Simulation summary

Crystal  Symmetry  Case  Theory  Remark  Result
MnSiO3  #15  -  Boltzmann equation in the hybrid HSE06  without scattering by spins  HSE06 Boltzmann-transport lattice thermal conductivity anisotropy (highest/lowest direction) at 300 K 2.90; κ_L along the lowest-κ_L direction (HSE06, 300 K) 1.69 W/(m K); mean phonon thermal conductivity at 300 K from Boltzmann transport with the HSE06 hybrid functional 2.79 W/(m K)
Ca2Ga2SeS4  P-3m1  -  r²SCAN+rVV10  -  BTE-calculated LTC along the a axis at 300 K using r2SCAN 10.65 W/(m K); b-axis lattice thermal conductivity at 300 K from the Boltzmann transport equation with r2SCAN 10.65 W/(m K); r2SCAN BTE lattice thermal conductivity along c at 300 K 1.66 W/(m K); r2SCAN BTE mean free path Λ_50 at 50% thermal conductivity accumulation at 300 K 42.5 nm; average LTC at 300 K excluding isotope scattering, from r2SCAN Boltzmann transport calculations 7.79 W/(m K); four-phonon contribution to the total scattering rate of heat-carrying phonons at 300 K (BTE, r2SCAN) 6.8 %
Cd2SnSiP4  #82  -  r2SCAN meta-GGA  -  ΔH_f -0.23 eV per atom
Zn2V3O8  #186  -  r²SCAN+U  the magnetic order is undecided  largest atomic magnetic moment 0.81 μB; saturation magnetic polarisation J_s 0.26 T; E(lowest non-FM order) − E(FM) 1 meV per magnetic atom
Zn2Sn2SbP3  #5  -  HSE06 hybrid DFT  -  calculated E_g^dir 1.06 eV
Y2MgGa2  P4/mbm  -  r2SCAN meta-GGA  -  mean atomic volume 23.3 Å³/atom
Fe2Ga3  P-3m1  -  r²SCAN, with independent particles  -  thin-film extinction coefficient (k) at λ = 365 nm 2.61; n (film, λ = 365 nm) 2.60
SrSm2O4  #227  -  r2SCAN meta-GGA  -  compression modulus 110 GPa
Ca2LaCu6  Imma  -  r2SCAN meta-GGA  -  magnetization M 0.00 μB/atom
CaNdMgTaO6  Pc  (10-1) surface  r2SCAN meta-GGA  -  surface energy σ 1.53 J m⁻²
YCuSn2  #129  -  r2SCAN meta-GGA  -  compression modulus 70 GPa
Ba2ZnTeO6  R-3m  -  r2SCAN meta-GGA  -  mean atomic volume 14.1 Å³/atom